When Pt1 Rh6 (C2/m, #12) is calculated with r2SCAN meta-GGA, the unscreened Drude ħω_p is 8.53 eV, the minimum Drude plasma frequency over polarization directions is 8.28 eV, the lowest bulk plasmon energy is 8.96 eV, the plasmonic quality factor −ε$_{1}$/ε$_{2}$ at 633 nm is 1.2, the fraction of incident sunlight absorbed by an opaque specimen is 16 % and the T$_{vis}$ of a 10 nm film is 11 %.

We ran r2SCAN meta-GGA on Ba1 S3 V1 (Cc, #9) and found that its hull distance is 6 meV/atom, its energy of cohesion is 4.78 eV/atom and its mass density is 3.98 g/cm³. Measurements on Ba1 S3 V1 (hexagonal, P63/mmc) find a density of 4.28 g/cm³ (X-ray diffraction).

We ran r2SCAN meta-GGA on YNb2N4 (Cmcm) and found that its unscreened Drude ħω_p is 2.65 eV, its minimum Drude plasma frequency over polarization directions is 1.33 eV, its lowest bulk plasmon energy is 14.29 eV, its fraction of incident sunlight absorbed by an opaque specimen is 63 %, its T$_{vis}$ of a 10 nm film is 44 % and its width of the hyperbolic region is 0.55 eV.

When Mn2PuO6 (Pnnm) is calculated with r2SCAN+U, the heat of formation is -2.28 eV/atom.

When Hf3GeN2 (P63/mmc) is calculated with r2SCAN meta-GGA, the bulk modulus B$_{0}$ is 207 GPa.

We ran r2SCAN meta-GGA on HfTi3Sb2As2 (P3m1) and found that its elastic stiffness constant C$_{11}$ is 172 GPa, its elastic stiffness constant C$_{12}$ is 72.9 GPa, its elastic stiffness constant C$_{13}$ is 87.9 GPa, its elastic stiffness constant C$_{33}$ is 183 GPa, its elastic stiffness constant C$_{44}$ is 108 GPa and its elastic stiffness constant C$_{14}$ is -2.9 GPa.

We ran r2SCAN+rVV10 on La2 Ni1 P1 (Cmcm, #63) and found that its modulus of rigidity is 28.2 GPa, its Young's modulus is 72.9 GPa, its Poisson ratio (ν) is 0.29, its mass density is 5.86 g/cm³, its B is 57.3 GPa and its A$_{U}$ is 1.1.

We ran r2SCAN meta-GGA on In1 Mg2 Zn2 (Cmmm, #65) and found that its lightness (L*) is 92, its a* value is -1, its CIELAB yellow-blue coordinate b* is -2 and its chroma C* is 2.

When ZrPd14Au (P4/mmm) is calculated with r2SCAN meta-GGA, the reflectance at 450 nm is 59 %, the reflectance at 550 nm is 62 %, the reflectance at 633 nm is 68 % and the reflectance at 650 nm is 68 %.

We ran r2SCAN meta-GGA on Ni3 S1 Se3 V1 (R3m, #160) and found that its ω$_{p}$ is 1.38 eV, its √⟨v_F²⟩ is 2.11 ×10⁵ m/s, its resistivity–mean free path product (ρλ) is 60.4 ×10⁻¹⁶ Ω m², its minimum plasma energy ħω_p is 1.33 eV, its ħω_p (max) is 1.40 eV and its figure of merit ρλ along the optimal transport axis is 59.1 ×10⁻¹⁶ Ω m².

When Cs3 Ga1 Te3 (C2/m, #12) is calculated with HSE06 hybrid DFT, the calculated E$_{g}$ is 2.42 eV.

When Cu1 Pd1 Rh1 Ti1 (Pmmm, #47) is calculated with r2SCAN meta-GGA (remark: metallic, and in good metals electrons carry most of the heat), the Wiedemann–Franz estimate of κ$_{e}$ at room temperature is 51 W/mK, the Pugh's ratio B/G is 2.24, the speed of longitudinal sound waves is 5.78 km s⁻¹, the shear sound velocity is 3.06 km s⁻¹, the average speed of sound is 3.42 km s⁻¹, the Debye temperature (Θ$_{D}$) is 426 K and the lower limit of lattice thermal conductivity is 1.2 W/mK.